DFT results

[LAK on r2SCAN geometries] reduced-density amorphous InGaZnO4 (ρ = 4.75 g cm⁻³), O atom (bonded to 1 In and 2 Ga; 3.45 Å from the defect) at an O vacancy (charge +2; the missing O was bonded to 1 In, 1 Ga and 1 Zn; nearest metals In at 2.4 Å, Zn at 2.5 Å, Ga at 3.0 Å, Ga at 3.4 Å and Zn at 3.8 Å) (remark: such values missed their lab check; a learned potential made the glass; includes a lasting rearrangement of the glass): quadrupole coupling C_Q of ¹⁷O = 4.87 MHz